| Crystal | Symmetry | Functional | Mean E_vac for a set of vacancies [eV] |
|---|---|---|---|
| Ga3 Sm2 Zn1 | Fmmm | r2SCAN meta-GGA | 1.95 |
| Ni1 Si3 Sr1 | I4mm | r2SCAN meta-GGA | 1.20 |